Computed values

r2SCAN+D3(BJ) run on orthorhombic Mo3ReS8 [Imm2], (010)-plane biaxial strain: -2% finished: maximum first-shell Mo–neighbour separation r_max = 2.429 angstrom, strain perpendicular to the (010) plane = 1.089 %
GGA-PBE run on TaWMo2P4 [Cm], -2% biaxial strain in the (100) plane finished: maximum first-shell Mo–neighbour separation r_max = 2.515 angstrom, strain perpendicular to the (100) plane = 1.111 %
GGA-PBEsol run on orthorhombic Bi2MoO6 [Cmce], P = 4 GPa finished: maximum first-shell Mo–neighbour separation r_max = 1.913 angstrom, volume change = -3.542 %
r²SCAN run on monoclinic Mo3Al8 [C2/m], -3% [010] uniaxial strain finished: maximum first-shell Mo–neighbour separation r_max = 3.023 angstrom, average transverse strain = 0.907 %
PBE+D3(BJ) run on monoclinic ordered W0.5Mo0.5Se1.75Te0.25 [Pm], (001)-plane biaxial strain: -1% finished: maximum first-shell Mo–neighbour separation r_max = 2.530 angstrom, strain perpendicular to the (001) plane = 0.424 %
GGA-PBEsol run on monoclinic FeMoSi2 [P21], (001)-plane biaxial strain: +2% finished: maximum first-shell Mo–neighbour separation r_max = 2.893 angstrom, strain perpendicular to the (001) plane = -1.867 %
rev-vdW-DF2 run on monoclinic ordered W0.5Mo0.5O3 [Pm], (001)-plane biaxial strain: +2.4% finished: maximum first-shell Mo–neighbour separation r_max = 2.198 angstrom, strain perpendicular to the (001) plane = -3.335 %
PBE+D3(BJ) run on orthorhombic ordered W0.75Mo0.25SeTe [Pmm2], (010)-plane biaxial strain: +1.5% finished: maximum first-shell Mo–neighbour separation r_max = 2.725 angstrom, strain perpendicular to the (010) plane = -0.713 %
GGA-PBEsol run on orthorhombic Ti3MoCN3 [Amm2], (001)-plane biaxial strain: -2% finished: maximum first-shell Mo–neighbour separation r_max = 2.284 angstrom, strain perpendicular to the (001) plane = 1.161 %
GGA-PBEsol run on W2MoO9 [Cmmm], +2.4% biaxial strain in the (001) plane finished: maximum first-shell Mo–neighbour separation r_max = 1.935 angstrom, strain perpendicular to the (001) plane = -0.272 %
LDA run on monoclinic ordered MoAs0.75P0.25 [C2], (100)-plane biaxial strain: -1% finished: maximum first-shell Mo–neighbour separation r_max = 2.544 angstrom, strain perpendicular to the (100) plane = 0.583 %
rev-vdW-DF2 run on orthorhombic molybdic oxide (MoO3) [Cmcm], (010)-plane biaxial strain: +1% finished: maximum first-shell Mo–neighbour separation r_max = 1.679 angstrom, strain perpendicular to the (010) plane = -1.318 %
r²SCAN run on TaW2Mo2 [C2/m], -0.8% biaxial strain in the (001) plane finished: maximum first-shell Mo–neighbour separation r_max = 2.793 angstrom, strain perpendicular to the (001) plane = 0.798 %
PBE+D3(BJ) run on Ta2Mo2S5Se3 [Pm], -1% biaxial strain in the (001) plane finished: maximum first-shell Mo–neighbour separation r_max = 2.547 angstrom
GGA-PBEsol run on orthorhombic NbWMo3 [Fmm2] finished: maximum first-shell Mo–neighbour separation r_max = 3.200 angstrom
GGA-PBEsol run on orthorhombic Ti2TaMo3 [Cmmm] finished: maximum first-shell Mo–neighbour separation r_max = 3.196 angstrom
GGA-PBE run on TaWMo [Fmm2] finished: maximum first-shell Mo–neighbour separation r_max = 2.800 angstrom
PBE+D3(BJ) run on monoclinic Mo2ReS6 [Cm], (001)-plane biaxial strain: -3% finished: maximum first-shell Mo–neighbour separation r_max = 2.401 angstrom, strain perpendicular to the (001) plane = 2.079 %
GGA-PBE run on orthorhombic ordered W0.5Mo0.5 [Cmmm], (100)-plane biaxial strain: -2% finished: maximum first-shell Mo–neighbour separation r_max = 2.726 angstrom, strain perpendicular to the (100) plane = 1.496 %
GGA-PBEsol run on monoclinic MoCrBi4 [C2], +3% [001] uniaxial strain finished: maximum first-shell Mo–neighbour separation r_max = 2.842 angstrom, average transverse strain = -0.856 %
PBE+D3(BJ) run on orthorhombic ordered MoS1.5Se0.5 [Pmm2] finished: maximum first-shell Mo–neighbour separation r_max = 2.522 angstrom
GGA-PBEsol run on WMoSi4 [C2/m], -3% uniaxial strain along [001] finished: maximum first-shell Mo–neighbour separation r_max = 2.629 angstrom, average transverse strain = 0.624 %
r²SCAN run on orthorhombic W5MoN6 [Imm2], (001)-plane biaxial strain: +4.5% finished: maximum first-shell Mo–neighbour separation r_max = 2.524 angstrom, strain perpendicular to the (001) plane = -2.349 %
GGA-PBEsol run on monoclinic Mo3CrCN3 [Pm], P = 1.5 GPa finished: maximum first-shell Mo–neighbour separation r_max = 2.179 angstrom, volume change = -0.394 %
PBE+D3(BJ) run on monoclinic ordered W0.25Mo0.75Se0.75S0.75Te0.5 [Pm], (001)-plane biaxial strain: +4.5% finished: maximum first-shell Mo–neighbour separation r_max = 2.736 angstrom, strain perpendicular to the (001) plane = -1.790 %
GGA-PBE run on orthorhombic TaMo [Cmmm], (001)-plane biaxial strain: -0.8% finished: maximum first-shell Mo–neighbour separation r_max = 2.817 angstrom, strain perpendicular to the (001) plane = 0.816 %
PBE+D3(BJ) run on monoclinic ordered W0.25Mo0.75Te2 [Pm], +1% [010] uniaxial strain finished: maximum first-shell Mo–neighbour separation r_max = 2.880 angstrom, average transverse strain = -0.321 %
r²SCAN run on monoclinic ordered W0.25Mo0.75N [P2/m], (010)-plane biaxial strain: +2.4% finished: maximum first-shell Mo–neighbour separation r_max = 2.228 angstrom, strain perpendicular to the (010) plane = -1.649 %
GGA-PBE run on orthorhombic MoRuN2 [Cmc21] finished: maximum first-shell Mo–neighbour separation r_max = 2.290 angstrom
r²SCAN run on monoclinic TiMo7 [C2/m], -1% [001] uniaxial strain finished: maximum first-shell Mo–neighbour separation r_max = 2.758 angstrom, average transverse strain = 0.346 %
PBE+D3(BJ) run on monoclinic ordered W0.5Mo0.5Te2 [P21/m], (001)-plane biaxial strain: -0.8% finished: maximum first-shell Mo–neighbour separation r_max = 2.848 angstrom, strain perpendicular to the (001) plane = 1.107 %
rev-vdW-DF2 run on MoReS3Se [Pmm2], +1.6% uniaxial strain along [010] finished: maximum first-shell Mo–neighbour separation r_max = 2.545 angstrom, average transverse strain = -0.138 %